Calculated properties

V3Cu2 [No. 139]; GAM; density of states within about 0.2 eV of the Fermi energy: 0.748 states/eV per atom
La2YGaN [No. 123]; r²SCAN; length of lattice vector a: 5.067 angstrom; lattice constant c: 4.782 angstrom
ordered In0.75Ga0.25Se0.5S0.5 [No. 6], phosphorus incorporated on the sulfur sublattice (site 1 of 4), on 1 of 8 sublattice sites; HSE06+D3(BJ) (remark: doubtful: it includes the strain energy of another functional's geometry); substitution energy E_sub: 2.21 eV
spinel MgIn2Se4, antimony incorporated on the selenium sublattice, 3.12% Sb doping; HSE; total magnetization of the cell: 1 Bohr magnetons; highest spin magnetic moment among all atomic sites: 0.369 Bohr magnetons
Pt3Ni [No. 139]; GGA-PBEsol; net magnetic moment μ: 0.26 Bohr magnetons per atom
ScGa11Ge6O30 [P1]; GGA-PBEsol (remark: doubtful: the cell isn't fully relaxed); directional harmonic mean hole mass ⟨1/mh*⟩⁻¹: 2.205 m_e; polycrystalline shear modulus in the Voigt-Reuss-Hill approximation: 61.31 GPa; E_VRH: 163.3 GPa; highest phonon frequency at q = 0 for the cell used in the calculation: 849.7 cm⁻¹; alloy formation enthalpy from the C2/c parent compounds Sc2GeO5 and Ga2GeO5: 7.279 meV per atom; Poisson's ratio (Hill): 0.332
RhPdIn2 [No. 123], neutral palladium-on-indium antisite, 32 atoms per supercell, pure elements as reference; GGA-PBEsol; formation energy E_f: 0.25 eV
Fe2Pd8Ag [No. 12], (100)-oriented surface, t_film = 6.6 Å; r²SCAN; surface energy γ: 1.91 J/m^2
Mo3VSeTe7 [No. 156], sulfur incorporated on the tellurium sublattice (site 6 of 7), on 1 of 21 sublattice sites; r²SCAN; computed HOMO-LUMO gap: 0.000 eV
ScPt2Si2 [No. 129], (100)-oriented surface, t_film = 5.8 Å; PET-OMat-S (machine-learned potential); surface energy γ: 1.38 J/m^2
Pd5Zn2Al [No. 139], (100)-oriented surface, t_film = 10.0 Å; GGA-PBEsol; work function: 4.62 eV
Mg2NiGa3, (010)-oriented slab, thickness: approx. 8 Å, indexing: ordered cell, substitution: Li for outermost Mg; GGA-PBEsol; mean nearest-neighbor separation: 2.538 angstrom; height difference Δz between the highest and lowest atoms: 6.971 angstrom; nearest-neighbour distance from a substitution site to the rest of the slab: 2.886 angstrom
Ir2ZnGa [P4/mmm], neutral O interstitial, 32-atom cell, from the pure elements; r²SCAN; formation energy E_f: 1.75 eV
Pt2Zn4AlSi [No. 187], (11-20)-oriented surface, t_film = 4.2 Å; EV93; work function: 4.04 eV
Sc4Ta2BC3 [No. 1]; HSEsol; volume per atom: 14.6 Å³ per atom
Pt7Ag5 [No. 12]; DFT-LDA (remark: doubtful: it includes the strain energy of another functional's geometry); E_form: 0.01 eV per atom
Y2Hf2N3 [No. 12], (010)-oriented surface, t_film = 8.4 Å; HISS; work function: 2.94 eV
ordered In0.875Ga0.125Se0.625S0.375 [No. 156], aluminum incorporated on the indium sublattice (site 1 of 7), 14.3% Al doping; GW (G₀W₀@r2SCAN); computed widest band gap in the vicinity of the Fermi level: 1.637 eV; computed HOMO-LUMO gap: 1.637 eV
Y2RuNi [No. 225], (110)-oriented surface, t_film = 9.5 Å; r²SCAN; surface energy γ: 1.46 J/m^2
BeHg3TeS3 [No. 160]; SevenNet-0 (machine-learned potential); polycrystalline shear modulus in the Voigt-Reuss-Hill approximation: 13.52 GPa; E_VRH: 36.66 GPa; highest phonon frequency at q = 0 for the cell used in the calculation: 442.4 cm⁻¹; alloy formation enthalpy from the P-43m parent compounds BeHg3Te4 and BeHg3S4: 14.14 meV per atom; Poisson's ratio (Hill): 0.355; longitudinal wave velocity of the polycrystalline aggregate: 2.977 km s⁻¹
Sc3NO3 [P21/m]; GGA-PBEsol (remark: without LO-TO splitting); top zone-centre optical mode: 700 cm⁻¹
ordered TiTa0.5Nb0.5C2 [No. 47], boron incorporated on the carbon sublattice (next to 2 Ta and 4 Ti), on 1 of 16 sublattice sites; r²SCAN; substitution energy E_sub: 0.76 eV
NbWSnS6, selenium incorporated on the sulfur sublattice (next to 2 Nb and 1 W) in a sheet, on 1 of 30 sublattice sites; mBEEF; density of states within about 0.4 eV of the Fermi energy: 0.282 states/eV per atom
VW2MoSi8 [No. 123]; OFR2; density of states within about 0.4 eV of the Fermi energy: 0.229 states/eV per atom